First-principles data

| crystal | system | functional | remark | result |
|---|---|---|---|---|
| dissociation of adsorbed PO into adsorbed O and P on Al-terminated Al₃Ti(110) | - | harmonic transition-state theory on rev-vdW-DF2 | this method missed its lab check on barriers; the saddle is mainly another motion than the bond's breaking | log10 of the forward rate constant in s⁻¹ at 200 °C 11.4; log10 of the forward rate constant in s⁻¹ at 300 °C 11.6; log10 of the forward rate constant in s⁻¹ at 400 °C 11.8; log10(k_rev/s⁻¹) at 300 °C, per site at unit coverages -2.5 |
| wurtzite Al₀.₆₇Sc₀.₃₃N doped with 4.17% Gd on the cation sites | zero pressure, one Al₃₀Sc₁₆Gd₂N₄₈ SQS | HSE06 | the same calculation in r2SCAN+rVV10 missed its lab check | electromechanical coupling factor kt² 22.1 % |
| H/InP(110) with 10.9 H atoms nm⁻² adsorbed on the originally clean surface | removal of one surface atom as InH3(g), 1.47 nm² supercell | HSE06//r2SCAN+rVV10 | not checked against measurements; a rebuilt layer, which a real surface needn't reach; an upper bound | lowest-energy removal cost among the sites examined, any ligands taken off the surface 3.00 eV |
| a-InGaZnO₄ (low density, 5.53 g/cc) | O atom (bonded to 1 In and 2 Ga; 2.74 Å from the defect) at interstitial H (charge -1; as a hydroxyl; nearest metals Ga at 2.3 Å, Ga at 2.4 Å, Ga at 3.0 Å, Ga at 3.0 Å and Ga at 3.1 Å) | r2SCAN | not checked against measurements; a learned potential made the glass; metals trap two of the electrons, and in HSE06 such forms are almost never as stable as charge +1; includes a lasting rearrangement of the glass; without the cell's charged background, about 0.2 eV higher per unit of positive charge; with the core hole its sign may differ | initial-state O 1s core-level binding energy shift relative to the O average in the defect-free film 0.34 eV; ΔEB(O 1s, initial state) with respect to the same site in the defect-free cell 0.00 eV |